Calculated properties

tetragonal Ti4Nb3Sn in P4/mmm was studied in r2SCAN meta-GGA, where its calculated SOC-corrected band gap equals 0.00 eV.

Within r2SCAN meta-GGA, orthorhombic Y3Mg2Au3In in Amm2 is found to have a calculated SOC-corrected band gap of 0.00 eV.

Ca2MgNi4Sb3 in P-4m2 was studied in r2SCAN meta-GGA, where its calculated SOC-corrected band gap equals 0.00 eV.

Cs4Au7Sn2 in R-3m was studied in r2SCAN meta-GGA, where its calculated SOC-corrected band gap equals 0.00 eV.

orthorhombic MnPt2 in Cmcm was studied in r2SCAN meta-GGA, where its calculated SOC-corrected band gap equals 0.00 eV.

Within HSE06 hybrid DFT, monoclinic Sr3Hf2ZrAs6 in C2/m is found to have a calculated SOC-corrected band gap of 0.00 eV.

Within r2SCAN meta-GGA, Ca2PtSi in Amm2 is found to have a calculated SOC-corrected band gap of 0.00 eV.

Within r2SCAN meta-GGA, tetragonal Ca3Au2In in P4/mmm is found to have a calculated SOC-corrected band gap of 0.00 eV.

LaYAu2 in P4/mmm was studied in r2SCAN meta-GGA, where its calculated SOC-corrected band gap equals 0.00 eV.

Within r2SCAN meta-GGA, tetragonal Zr2CoIr3Si4 in P-4m2 is found to have a calculated SOC-corrected band gap of 0.00 eV.

Within r2SCAN meta-GGA, Sc2WSi2 in P4/mbm is found to have a calculated SOC-corrected band gap of 0.00 eV.

tetragonal AgCu2SbTe4 in I-42m was studied in HSE06 hybrid DFT, where its calculated SOC-corrected band gap equals 0.00 eV.

Within r²SCAN+U, RbCr2HfO8 in C2/m is found to have a calculated SOC-corrected band gap of 0.00 eV.

TaNi2Te2Se in P21/m was studied in HSE06 hybrid DFT, where its calculated SOC-corrected band gap equals 0.00 eV.

monoclinic Sc6As2PTe3 in C2/m was studied in r2SCAN meta-GGA, where its calculated SOC-corrected band gap equals 0.00 eV.

tetragonal BaMg9Au2 in I41/amd was studied in r2SCAN meta-GGA, where its calculated SOC-corrected band gap equals 0.00 eV.

Within r2SCAN meta-GGA, monoclinic ordered HfGe0.5Si0.5 in P21/m is found to have a calculated SOC-corrected band gap of 0.00 eV.

CaPt2Ga4 in Pnma was studied in r2SCAN meta-GGA, where its calculated SOC-corrected band gap equals 0.00 eV.

hexagonal SrPd3Bi3 in P63/m was studied in r²SCAN+rVV10, where its calculated SOC-corrected band gap equals 0.00 eV.

hexagonal Yb2Sn in P63/mmc was studied in r2SCAN meta-GGA, where its calculated SOC-corrected band gap equals 0.00 eV.

orthorhombic Ca2NiIrSn2 in Ibam was studied in r2SCAN meta-GGA, where its calculated SOC-corrected band gap equals 0.00 eV.

rhombohedral Ca5Pa3N8 in R-3m was studied in r2SCAN meta-GGA, where its calculated SOC-corrected band gap equals 0.00 eV.

cubic Li15Au4 in I-43d was studied in r2SCAN meta-GGA, where its calculated SOC-corrected band gap equals 0.00 eV.

tetragonal Ba2Au7Ga in P-4m2 was studied in r2SCAN meta-GGA, where its calculated SOC-corrected band gap equals 0.00 eV.